Computed values

Q: What does PBEsol give for Hg₄Cr₂As₃I₃ (Pm) (-1.5% biaxial strain in the (100) plane)?
A: The longest distance from Hg to its first shell of neighbours is 3.338 Å and the strain normal to the (100) plane is 1.861 %.

Task: estimate the SevenNet-0 (machine-learned potential) result for BaSrRu2O6 (Fm-3m).
Answer: shear modulus (Hill average) 52.90 GPa, Young's modulus (Hill average) 141.2 GPa, elastic constant C11 196.2 GPa, elastic constant C12 115.4 GPa, elastic constant C44 63.36 GPa and Poisson's ratio (Hill average) 0.335

Task: estimate the PBEsol result for MoNbCN (R3m).
Answer: density of states within about 0.2 eV of the Fermi level 0.394 states/eV per atom and mean Fermi velocity 5.215 10⁵ m/s

Q: What does LDA give for Mn₂SeTe (P6̄m2) (remark: doubtful)?
A: The density of states within about 0.2 eV of the Fermi level is 0.152 states/eV per atom.

Task: estimate the PET-OMat-S (machine-learned potential) result for half-Heusler YPtBi.
Answer: lowest optical phonon at the zone centre (negative if imaginary) 108.1 cm⁻¹

Q: What does MS2 give for a nanosheet of GeSSe?
A: The hole mass (harmonic mean over directions) is 0.509 m_e.

Task: estimate the AM05 result for Pb₂AlSbO₆ (P4/mmm) (remark: doubtful).
Answer: hole mass (harmonic mean over directions) 0.515 m_e

Q: What does SevenNet-l3i5 (machine-learned potential) give for HfV₃O₈ (Pmmm)?
A: The volume is 10.9 Å³ per atom.